DFT results

TiCu$_{3}$La$_{6}$Sr$_{2}$O$_{16}$ (Cmmm, orthorhombic) by DFT-r2SCAN => energy above the ground-state hull 26 meV atom⁻¹, cohesive energy 6.14 eV/atom, density 6.57 g/cm³